| Compound | Symmetry | System | experimental value | Functional | Remark | Result |
|---|---|---|---|---|---|---|
| VOTe | Cmmm | lattice fixed to that of TaOTe | - | DFT (PBEsol) | - | density of electronic states g(E) within roughly 0.2 eV on either side of the Fermi level 0.859 states/eV per atom; spin polarization near the Fermi level 77.03 %; largest single-site spin moment (m_max) 1.864 μB |
| Hf2VTaSi4 | Pmmm | - | - | DFT (PBE) | - | density of electronic states g(E) within roughly 0.2 eV on either side of the Fermi level 0.535 states/eV per atom |
| LiZrS2 | R3m | - | - | DFT (PBE) | - | density of electronic states g(E) within roughly 0.2 eV on either side of the Fermi level 0.383 states/eV per atom; mean Fermi speed 5.133 10⁵ m/s |
| ThNiPb | P-62m | - | - | AM05 | - | density of electronic states g(E) within roughly 0.2 eV on either side of the Fermi level 0.803 states/eV per atom |
| GeNiSi | F-43m | - | - | DFT (PBEsol) | - | density of electronic states g(E) within roughly 0.2 eV on either side of the Fermi level 0.331 states/eV per atom; mean Fermi speed 7.556 10⁵ m/s; G_Hill 41.46 GPa; E_VRH 113.0 GPa; C11 178.9 GPa; C12 117.0 GPa |
| bcc K | - | - | - | DFT (PBE) | - | density of electronic states g(E) within roughly 0.2 eV on either side of the Fermi level 0.749 states/eV per atom; mean Fermi speed 8.261 10⁵ m/s |
| PtReSe4 | P2/m | - | - | DFT (PBEsol) | - | density of electronic states g(E) within roughly 0.2 eV on either side of the Fermi level 0.597 states/eV per atom |
| SnCdO2 | P4/nmm | lattice fixed to that of SnGeO2 | - | SCAN | - | density of electronic states g(E) within roughly 0.2 eV on either side of the Fermi level 0.551 states/eV per atom |
| Co2PtRh | Cmmm | - | - | DFT (PBEsol) | - | density of electronic states g(E) within roughly 0.2 eV on either side of the Fermi level 1.304 states/eV per atom; mean Fermi speed 3.117 10⁵ m/s; spin polarization near the Fermi level -48.80 %; largest single-site spin moment (m_max) 1.980 μB |
| LaPd2Ge2 | I4/mmm | - | - | DFT-LDA | - | density of electronic states g(E) within roughly 0.2 eV on either side of the Fermi level 0.553 states/eV per atom |
| Ag2HgSn | F-43m | - | - | DFT (PBEsol) | - | density of electronic states g(E) within roughly 0.2 eV on either side of the Fermi level 0.405 states/eV per atom; mean Fermi speed 9.997 10⁵ m/s |
| LaMnSi2 | Cmcm | biaxially strained by -2% in the (010) plane | unstrained LaMnSi2 (TbFeSi2 type, Cmcm): ordered moment = 2.07 μB (for Mn, neutron diffraction) | DFT (PBEsol) | - | density of electronic states g(E) within roughly 0.2 eV on either side of the Fermi level 0.406 states/eV per atom; spin polarization near the Fermi level -8.41 %; largest single-site spin moment (m_max) 1.789 μB; energy relative to the unstrained structure 10.63 meV atom⁻¹; mean biaxial stress (tension positive) -4.892 GPa |
| half-Heusler CoMnSb | - | - | - | DFT (PBE) | - | density of electronic states g(E) within roughly 0.2 eV on either side of the Fermi level 0.579 states/eV per atom; mean Fermi speed 3.316 10⁵ m/s; spin polarization near the Fermi level 90.29 %; largest single-site spin moment (m_max) 3.128 μB |
| PdPb2 | I4/mcm | biaxially strained by +1% in the (001) plane | - | optB86b-vdW | - | density of electronic states g(E) within roughly 0.2 eV on either side of the Fermi level 0.491 states/eV per atom; energy relative to the unstrained structure 1.748 meV atom⁻¹; mean biaxial stress (tension positive) 1.177 GPa |
| TaW6 | I4/mmm | biaxially strained by +0.75% in the (001) plane | - | r2SCAN meta-GGA | doubtful | density of electronic states g(E) within roughly 0.2 eV on either side of the Fermi level 0.327 states/eV per atom |
| BaFe2S4 | I4/m | -0.5% [001] uniaxial strain | - | LAK | doubtful: the average over energy may be far from the value at the Fermi level itself, and can even change the other way | density of electronic states g(E) within roughly 0.2 eV on either side of the Fermi level 0.691 states/eV per atom |